First-principles data

Q: What does r2SCAN+rVV10 give for AlInAg2Te4 (No. 82)?
A: The lattice thermal conductivity in its best direction at 300 K by the Boltzmann equation in r2SCAN is 1.48 W/(m K).

Q: What does r2SCAN give for ZrGeO4 (I41/amd) (temperature: 300)?
A: The lattice thermal conductivity in its best direction at 300 K by the Boltzmann equation in r2SCAN is 15.67 W/(m K), the mean lattice thermal conductivity with one isotope of each element at 300 K by the Boltzmann equation in r2SCAN is 14.14 W/(m K), the share of the heat-carrying phonons' scattering that is by four-phonon collisions at 300 K by the Boltzmann equation in r2SCAN is 4.8 %, the free path beyond which half of the heat is carried at 300 K by the Boltzmann equation in r2SCAN is 35.5 nm, the lattice thermal conductivity along a at 300 K by the Boltzmann equation in r2SCAN is 13.04 W/(m K) and the lattice thermal conductivity along b at 300 K by the Boltzmann equation in r2SCAN is 13.04 W/(m K).

Q: What does r2SCAN give for SnGe2O6 (No. 60)?
A: The lattice thermal conductivity in its best direction at 300 K by the Boltzmann equation in r2SCAN is 17.28 W/(m K).

Task: estimate the r2SCAN+rVV10 result for Se5S (No. 15) (temperature: 300).
Answer: lattice thermal conductivity in its best direction at 300 K by the Boltzmann equation in r2SCAN 1.64 W/(m K), mean lattice thermal conductivity with one isotope of each element at 300 K by the Boltzmann equation in r2SCAN 0.82 W/(m K), share of the heat-carrying phonons' scattering that is by four-phonon collisions at 300 K by the Boltzmann equation in r2SCAN 24.9 %, free path beyond which half of the heat is carried at 300 K by the Boltzmann equation in r2SCAN 4.0 nm, lattice thermal conductivity along a at 300 K by the Boltzmann equation in r2SCAN 1.64 W/(m K) and lattice thermal conductivity along b at 300 K by the Boltzmann equation in r2SCAN 0.41 W/(m K)